Cs₂BiCuCl₆ (P6₃mc, No. 186) / r²SCAN+rVV10 / cell volume per atom 28.8 A^3/atom
Cs2BaSrI6 (R3) / r²SCAN+rVV10 / formation energy from the elements -1.89 eV/atom
CaBeCO₂F₄ (C2, No. 5) / DFT-HSE06 / calculated smallest valence-to-conduction band separation at the same k-point 8.72 eV
Ca₃N₂ (tricalcium dinitride) (I4/mmm, No. 139), spin polarization neglected / DFT-r2SCAN / density ρ 2.61 g cm⁻³ / energy of cohesion 3.82 eV/atom / electronic DOS g(E_F) 0.596 per eV per atom [observed: Ca3N2 (β): density 2.64 g/cm³ (X-ray)]
Ag₂CdFe₂Se₅ (Cmc2₁, No. 36) / DFT-r2SCAN / formation energy from the elements -0.38 eV/atom
ZnGeN2 (P-42c) / DFT-r2SCAN / density ρ 6.08 g cm⁻³ / formation energy with respect to competing phases 31 meV atom⁻¹ / energy of cohesion 4.01 eV/atom
calcite-type manganous carbonate / PBEsol+U+V / d-state share of the valence band edge calculated with PBEsol+U+V 16 % / average U value from linear response theory 6.76 eV / metal–ligand Hubbard ⟨V⟩ (LR) 0.93 eV
RuSe₂ (ruthenium diselenide) (Pnnm, No. 58) / DFT-HSE06 / calculated smallest valence-to-conduction band separation at the same k-point 1.98 eV
K₂BiCl₆ (P2₁/c, No. 14) / DFT-r2SCAN / density ρ 3.00 g cm⁻³ / formation energy with respect to competing phases 51 meV atom⁻¹ / energy of cohesion 2.84 eV/atom / electronic DOS g(E_F) 0.13 per eV per atom
Lu₂Cu(SO₄)₂(TeO₃)₂ (P-1, No. 2) / DFT-r2SCAN / maximum on-site magnetic moment 0.69 Bohr magnetons / magnetisation μ_0M 0.00 T / energy advantage of parallel spin alignment over the best alternative arrangement -2 meV per magnetic atom
GdYCu₂Te₄ (Cccm, No. 66) / DFT-r2SCAN / total magnetic moment per atom 0.00 Bohr magnetons per atom
AgSbF₆ (silver(I) hexafluoroantimonate) (R-3, No. 148) / r²SCAN+rVV10 / formation energy from the elements -2.24 eV/atom